First-principles data

When monoclinic Pu2Ti2O7 [C2/m, No. 12] is calculated with r²SCAN+U, the Pu 6d electron count per atom (filled states) is 1.1, the occupied Pu 6d band center relative to the valence band maximum is -4.77 eV, the Pu 5f electron count per atom (filled states) is 5.2, the occupied Pu 5f band center relative to the valence band maximum is -0.50 eV, the Ti 3d electron count per atom (filled states) is 2.0 and the occupied Ti 3d band center relative to the valence band maximum is -4.86 eV.
We ran DFT-r2SCAN on RbNaF2 [P4/nmm] and found that its effective mass of electrons is 0.52 mₑ.